Simulation summary

r2SCAN ΔSCF gives a Ga atom (with a share of the trapped electrons; neighbours O at 1.84, 1.86 and 1.94 Å; nearest metal Ga at 2.47 Å; 2.68 Å from the defect) at an O vacancy holding one H (charge -1; as H on metal; the missing O was bonded to 1 In, 1 Ga and 2 Zn; nearest metals In at 1.8 Å, Zn at 2.0 Å, Zn at 2.3 Å, Ga at 2.7 Å and Ga at 3.5 Å) in amorphous phase of In-Ga-Zn-O with 2:1:1 cation stoichiometry (remark: not checked against measurements; a learned potential made the glass; it may ionize in a larger cell; metals trap two of the electrons, and in HSE06 such forms are almost never as stable as charge +1; without the cell's charged background, about 0.2 eV higher per unit of positive charge) a Ga 2p core-level shift (CLS) from the mean Ga binding energy in the pristine film of -0.75 eV.